Computed values

1. P2S3 [P-1]: r2SCAN+D3(BJ) mean electronic relative permittivity 5.875, long-wavelength refractive index (mean over directions) 2.424
2. HgZn2SSe2 [Imm2]: TASK theoretical smallest direct gap 1.618 eV
3. CoPdNi4 [P3m1], +2.4% uniaxial strain along [11-20]: PBEsol+SOC net magnetic moment 0.75 μB per atom
4. Sr3InO [Pm-3m], +2% biaxial strain in the (001) plane, other dimensions held: rev-vdW-DF2 density of states within about 0.2 eV of the Fermi level 0.931 states/eV per atom, energy relative to the unstrained cell 5.505 meV/atom, mean in-plane stress, positive in tension 1.549 GPa
5. ScInS3 [P21/m], +1.5% uniaxial strain along [010], other dimensions held: PET-OMat-S+D3(BJ) (machine-learned potential) energy relative to the unstrained cell 1.441 meV/atom, uniaxial stress, positive in tension 1.274 GPa
6. Lu2PbCl2 [R-3m]: HSE06+D3(BJ) formation energy -1.49 eV per atom
7. BaAu2P2 [P21/m]: PBEsol theoretical band gap 0.00 eV
8. TaWSiC3 [P3m1]: RPA@PBEsol (remark: doubtful: it includes the strain energy of another functional's geometry) formation energy 0.23 eV per atom
9. ScLiSTe [R-3m]: TASK mean electron effective mass 2.09 electron masses
10. Rh2CuAl [I4/mmm], on the lattice of Pt2CuAl: HSE06 density of states within about 0.2 eV of the Fermi level 0.504 states/eV per atom, mean Fermi velocity 6.270 10⁵ m/s
11. ZrAl3-type Pd3In, -1% biaxial strain in the (100) plane: r2SCAN (remark: doubtful: the average over energy may be far from the value at the Fermi level itself, and can even change the other way) density of states within about 0.2 eV of the Fermi level 0.304 states/eV per atom
12. Zr4S2Se5Te [P3m1]: rVV10 lowest optical phonon at the zone centre (negative if imaginary) 17.21 cm⁻¹
13. Cd2Si2PSb3 [C2]: HSE06 theoretical band gap 1.08 eV
14. Sn3HfO8 [P-4m2], at 2.5 GPa: r2SCAN+SOC theoretical band gap 3.07 eV
15. Sc3ZnGa2 [P4/mmm]: optB88-vdW density of states within about 0.2 eV of the Fermi level 0.600 states/eV per atom
16. Ti2SSeTe2 [C2], on the lattice of Sn2SSeTe2: PBEsol theoretical band gap 0.19 eV